Calculated properties

| Crystal | Symmetry | Method | Bulk elastic modulus [GPa] |
|---|---|---|---|
| NaYCoWO₆ | P2₁ | r2SCAN+U | 145 |